Computed values

With RPBE at r2SCAN's lattice, we obtain for the Pt_Si-B_Si complex in c-Si (charge state -1, Cs symmetry) a minimum B-Si bond distance at the defect in the 64-site cell with one k-point of 2.000 Å.